[PET-MAD-S 1.6 (machine-learned potential)] wurtzite gallium(III) arsenide [P6₃mc], under uniaxial strain of -0.75% in the [112̄0] direction: lowest Γ-point phonon frequency excluding acoustic modes (imaginary reported as negative) = 64.14 cm⁻¹
[PBEsol+U] tetragonal BTO [P4mm], 8 GPa (remark: doubtful): lowest Γ-point phonon frequency excluding acoustic modes (imaginary reported as negative) = 189.9 cm⁻¹
[MACE-MPA-0 (machine-learned potential)] tetragonal Cs₂SnBr₄Cl₂ [I4/mmm]: lowest Γ-point phonon frequency excluding acoustic modes (imaginary reported as negative) = 27.16 cm⁻¹
[PBEsol] orthorhombic aluminium niobate [Pbcn], -1.2% (001) biaxial strain: lowest Γ-point phonon frequency excluding acoustic modes (imaginary reported as negative) = 96.84 cm⁻¹, average high-frequency dielectric constant = 5.516, n∞ (orientational average) = 2.349
[rigid-ion Morse (force field)] rhombohedral magnesium metagermanate [R32]: lowest Γ-point phonon frequency excluding acoustic modes (imaginary reported as negative) = 188.4 cm⁻¹
[PBE+D3(BJ)] zinc-blende aluminium phosphide [F4̄3m], (001) plane strained biaxially by +1.6%, remaining dimensions unchanged: lowest Γ-point phonon frequency excluding acoustic modes (imaginary reported as negative) = 429.1 cm⁻¹
[PBEsol] tetragonal CoNiSi₂ [P4/mmm], -1.2% (100) biaxial strain: lowest Γ-point phonon frequency excluding acoustic modes (imaginary reported as negative) = 122.2 cm⁻¹
[r²SCAN] hexagonal NbAl₅ [P6₃22]: lowest Γ-point phonon frequency excluding acoustic modes (imaginary reported as negative) = 126.4 cm⁻¹
[r²SCAN] C15 ZrV2 [Fd-3m], -1.2% biaxial strain in the (001) plane: lowest Γ-point phonon frequency excluding acoustic modes (imaginary reported as negative) = -55.76 cm⁻¹
[EAM (force field)] Co3Pt2Pd3 [P4mm]: lowest Γ-point phonon frequency excluding acoustic modes (imaginary reported as negative) = 90.09 cm⁻¹
[PBEsol] trigonal ordered Ga₀.₅Sc₀.₅N [P3m1]: lowest Γ-point phonon frequency excluding acoustic modes (imaginary reported as negative) = 144.8 cm⁻¹
[PET-OMAD-S (machine-learned potential)] rhombohedral Sn₂Si₃CGe₄ [R3m]: lowest Γ-point phonon frequency excluding acoustic modes (imaginary reported as negative) = 43.30 cm⁻¹